First-principles data

- monoclinic Te2O5(001) covered by cubic HfC(100): r²SCAN+rVV10 with HSE06 band edges (remark: this method failed a lab check: a barrier's change between two metals on one substrate) electron barrier 1.29 eV, hole barrier 2.05 eV
- monolayer SnSe on HfN(100): r²SCAN+rVV10 with HSE06 band edges (remark: the sheet didn't stay whole; this method failed a lab check: a barrier's change between two contacts, against spectra) electron barrier 0.114 eV, hole barrier 1.43 eV
- Fm-3m Al(100) on Fm-3m BaSe(100), fit 2: r²SCAN+rVV10 with HSE06 band edges (remark: this method failed a lab check: a barrier's change between two metals on one substrate) electron barrier 0.775 eV, hole barrier 1.89 eV
- orthorhombic As2O5(100) covered by fcc Ag(100), lattice match 2: r²SCAN+rVV10 with HSE06 band edges (remark: this method failed a lab check: a barrier's change between two metals on one substrate) electron barrier 0.0296 eV, hole barrier 3.76 eV
- Fd-3m TiW(100) [bcc (100)] on Pnnm PtO2(110): r²SCAN+rVV10 with HSE06 band edges (remark: this method failed a lab check: a barrier's change between two metals on one substrate) electron barrier 1.12 eV, hole barrier 0.992 eV
- trigonal BaMg2As2(0001) covered by TiSi2(111) [Fddd]: r²SCAN+rVV10 with HSE06 band edges (remark: this method failed a lab check: a barrier's change between two metals on one substrate) electron barrier 0.497 eV, hole barrier 1.08 eV
- cubic Dy2O3(110) covered by δ-Ni2Si(101): r²SCAN+rVV10 with HSE06 band edges (remark: this method failed a lab check: a barrier's change between two metals on one substrate; 4f levels left out) electron barrier 2.12 eV, hole barrier 3.37 eV
- P-3m1 Co2AlSi2(0001) on Cmcm Ta3N5(001): r²SCAN+rVV10 with HSE06 band edges (remark: this method failed a lab check: a barrier's change between two metals on one substrate) electron barrier 0.168 eV, hole barrier 2.07 eV
- Ca/AlSb(110): r²SCAN with HSE06 band edges (remark: this method failed a lab check: a barrier's change between two contacts on one III–V crystal; this method failed a lab check: a barrier's change between two nitrides or other such compounds on Si or Ge) electron barrier 0.632 eV, hole barrier 0.939 eV
- Er/ZnTe(110): r²SCAN with HSE06 band edges (remark: this method failed a lab check: a barrier's change between two contacts on one III–V crystal; this method failed a lab check: a barrier's change between two nitrides or other such compounds on Si or Ge; 4f levels left out) electron barrier 0.603 eV, hole barrier 1.36 eV
- R-3m PdCoO2(0001) on P3121 GeO2(01-11), fit 3: r²SCAN+rVV10 with HSE06 band edges (remark: this method failed a lab check: a barrier's change between two metals on one substrate) electron barrier 1.32 eV, hole barrier 4.11 eV
- tetragonal CdZnTe2(001) [zincblende (100)] covered by cubic TiN(100), lattice match 3: r²SCAN+rVV10 with HSE06 band edges (remark: this method failed a lab check: a barrier's change between two metals on one substrate) electron barrier 0.380 eV, hole barrier 1.15 eV